Computed values

[DD-r2SCAN] alpha-quartz SiO2 (space group P3221), Al on Si's site next to interstitial K, in its lowest form at each charge (remark: depends on the cell's size; not checked against measurements): minimum principal component of the elastic dipole tensor for q = 0 (positive = expansive) = 6.8 eV, intermediate principal elastic dipole component, charge 0 (sign convention: positive = expansive) = 8.4 eV, highest principal component of the elastic dipole tensor, P_max (charge state 0, positive for expansion of the host) = 14.8 eV